Computed values

indium phosphide (space group F4̄3m, No. 216), ordered alloy with Cd substituting for 1 of 8 In atoms, F4̄3m In₇CdP₈ cell, zero net charge, [111] tensile loading, transverse and shear stresses relaxed
functional: DFT (r2SCAN)
d(In–P) of the most stretched bond at tensile strain ε = 0%: 2.567 Å
d(In–P) of the most stretched bond at tensile strain ε = 1%: 2.576 Å
d(In–P) of the most stretched bond at tensile strain ε = 2.5%: 2.592 Å
d(In–P) of the most stretched bond at tensile strain ε = 5%: 2.625 Å
d(In–P) of the most stretched bond at tensile strain ε = 7.5%: 2.666 Å
d(In–P) of the most stretched bond at tensile strain ε = 10%: 2.719 Å